First-principles data

hybrid DFT (HSE06) predicts that Cs<sub>2</sub>Tl<sub>3</sub>I<sub>2</sub>Br<sub>3</sub> (C2/m) has an energy of formation of -1.3 eV per atom.

vdW-DF-C09 predicts that C7H6N4O (P-1) (remark: doubtful: it includes the strain energy of another functional's geometry) has an energy of formation of 0.1 eV per atom.

SevenNet-l3i5 (machine-learned potential) predicts that CuTa<sub>2</sub>O<sub>6</sub> (Cmmm) has an energy of formation of -2.2 eV per atom.

DFT-PBEsol predicts that BaCd<sub>4</sub>GeSi<sub>2</sub> (P4/mmm) has an energy of formation of -0.2 eV per atom.

TPSS gives MgTi2B6 (P6/mmm) an energy of formation of -0.7 eV per atom.

DFT-PBEsol predicts that KCd<sub>2</sub>F<sub>5</sub> (Immm) has an energy of formation of -2.3 eV per atom.

SevenNet-l3i5 (machine-learned potential) gives Na<sub>2</sub>BeSnP<sub>2</sub> (P3m1) an energy of formation of -0.4 eV per atom.

LAK predicts that Cs2KWBrCl5 (I4mm) (remark: doubtful: it includes the strain energy of another functional's geometry) has an energy of formation of -1.6 eV per atom.

DFT (LDA) gives Na<sub>3</sub>CrO<sub>4</sub> (I-42m) (remark: doubtful: it includes the strain energy of another functional's geometry) an energy of formation of -2.1 eV per atom.

DFT-PBEsol predicts that Zn<sub>2</sub>HgS<sub>3</sub> (P1) has an energy of formation of -0.5 eV per atom.

GAM gives Sn<sub>3</sub>VS<sub>3</sub>Se<sub>5</sub> (P3m1) (remark: doubtful: it includes the strain energy of another functional's geometry) an energy of formation of 0.1 eV per atom.

DFT-PBEsol gives NiWS<sub>4</sub> (P2/c) an energy of formation of -0.4 eV per atom.

WC gives Zn<sub>5</sub>CdSiO<sub>8</sub> (Immm) (remark: doubtful: it includes the strain energy of another functional's geometry) an energy of formation of -1.6 eV per atom.

MS1 gives Sn<sub>4</sub>B<sub>2</sub>TeSe (P-6m2) an energy of formation of 0.4 eV per atom.

DFT-PBEsol gives MoTa<sub>2</sub>Nb<sub>4</sub> (C2/m) an energy of formation of -0.1 eV per atom.

optPBE-vdW gives FeCoPt5 (R3m) (remark: doubtful: it includes the strain energy of another functional's geometry) an energy of formation of -0.1 eV per atom.